Measurements on Rh (Fm-3m) find a shear modulus of 150 GPa (fcc, 293 K), a Young's modulus of 386 GPa (fcc), a Poisson's ratio of 0.26 (fcc), a density of 12.41 g/cm³ (wrought metal) and a bulk modulus of 266.5 GPa (300 K). Calculations on Rh with r2SCAN meta-GGA yield a shear modulus of 162 GPa, a Young's modulus of elasticity of 409 GPa, a Poisson's ratio of 0.26, a mass density of 12.5 g/cc, a B of 284 GPa and an A^U of 0.27.
With r2SCAN meta-GGA, we obtain for YMnNiC2 (space group I-4m2) a real permittivity ε′ at 633 nm of 3.2 and an imaginary permittivity ε″ at 633 nm of 18.
With r2SCAN meta-GGA, we obtain for Cu4InP10 (space group R3m) a ⟨q_Bader⟩(Cu) of 0.24 e, a ⟨q_Bader⟩(In) of 0.69 e and a ⟨q_Bader⟩(P) of -0.17 e.
Calculations on Y2Mg3Pd2 (space group C2/m) with r2SCAN meta-GGA yield a width of the hyperbolic region of 0.00 eV and a ⟨ε_2^inter⟩ (800–2500 nm) of 45.
Calculations on Mg2ScO2(BO3) (space group Pbam) with r2SCAN meta-GGA yield a shear modulus of 91.5 GPa, a Young's modulus of elasticity of 230 GPa, a Poisson's ratio of 0.26, a mass density of 3.40 g/cc, a B of 157 GPa and an A^U of 0.61.
With r2SCAN meta-GGA, we obtain for La2AuIn8 (space group P4/mmm) an average QTAIM atomic volume of La of 23.6 Å³, an average QTAIM atomic volume of Au of 25.8 Å³ and an average QTAIM atomic volume of In of 26.9 Å³.
Calculations on Cu3Au4Ga (space group Cmmm) with r2SCAN meta-GGA yield a ⟨ε_2^inter⟩ (800–2500 nm) of 44.
Calculations on AlAsBr6 (space group C2/m) with r²SCAN+rVV10 yield an effective mass m_n* for electrons 20° away from [101] of 0.95 m₀, an electron effective mass m_e* along the b direction of 2.2 m₀ and an effective mass m_n* for electrons 22° away from [10−1] of 6.1 m₀.
Calculations on Cs3Ce2US6 (space group C2/m) with r²SCAN+rVV10 yield a V/N of 31.2 Å^3/atom.
Calculations on Ti5RuIr4 (space group P4/mmm) with r2SCAN meta-GGA yield an interband imaginary permittivity ε″ at 3 eV of 26 and an interband imaginary permittivity ε″ at 5 eV of 14.
With r²SCAN+rVV10, we obtain for Pb3In2Br8 (space group C2/m) a heat of formation of -0.90 eV per atom.
With r2SCAN meta-GGA, we obtain for ScV2Ga4 (space group I4/mmm) (remark: With all its spins parallel, the crystal lies 115 meV per spin above this order in r2SCAN, which is far less than in the model. So its spins don't follow the model, and none of these values can be relied on) a mean local plus induced spin moment per V atom of 1.38 Bohr magnetons.
Calculations on SrLaAg10 (space group Pmmm) with r2SCAN meta-GGA yield a magnitude of e²qQ/h at the La site of 40.8 MHz and a max. NQR freq. (La) of 8.74 MHz.
With r2SCAN meta-GGA, we obtain for Hf6TaIn5 (space group Cmmm) a tantalum electric field gradient (V_zz) of 13.4 ×10²¹ V/m², an electric field gradient asymmetry η at the tantalum nucleus of 0.07, a magnitude of e²qQ/h at the Ta site of 1028 MHz and a max. NQR freq. (Ta) of 220 MHz.
With r2SCAN meta-GGA, we obtain for EuTa6O16 (space group Amm2) a net magnetic moment μ of 0.30 μB/atom.
With r²SCAN+rVV10, we obtain for PtTeS (space group P3m1) a reflectivity at 450 nm of 61 %, a reflectivity at 550 nm of 56 %, a reflectivity at 633 nm of 53 % and a reflectivity at 650 nm of 53 %.